Computed values

| Compound | Symmetry | Case | Method | Remark | Result |
|---|---|---|---|---|---|
| tetragonal Ba₂Ca₂P₂O | I4/mmm, no. 139 | - | derived from diffusion Monte Carlo on cohesion (with LDA's fixed nodes) and from the RPA on formation and cohesion (on r²SCAN's orbitals) | - | cohesive energy missed by the RPA 0.06 eV atom⁻¹ |
| hexagonal Y₃CuGeSe₇ | P6₃, no. 173 | - | derived from DFT (r²SCAN) | - | r²SCAN bandgap before the G₀W₀ correction 1.48 eV |
| rhombohedral Ca₂InSbO₆ | R3, no. 146 | - | r²SCAN | - | magnetic moment per atom 0.00 μB per atom |
| BaPd2Sn | Pnma | no spin | r²SCAN | - | volume per atom 24.4 Å^3/atom |
| monoclinic Al₁₁O₁₅N | Cm, no. 8 | (0 1 0) slab | r²SCAN+rVV10 | - | surface energy σ 2.15 J/m² |
| monoclinic dimethyltellurium diiodide | C2/c, no. 15 | (1 3 0) slab | r²SCAN | perhaps lowered by a distortion | surface energy σ 0.04 J/m² |
| BiSc(BO3)2 | R-3 | - | AFQMC on the volume (with the RPA's size correction) | - | AFQMC bulk modulus 144.8 GPa; AFQMC equilibrium volume 11.30 Å^3/atom; auxiliary-field quantum Monte Carlo correction to the volume -1.0 % |
| triclinic Na₂LiP₃O₉·4H₂O | P1̄, no. 2 | - | r²SCAN+rVV10 | - | shear modulus G 17 GPa; Young's modulus E 45 GPa |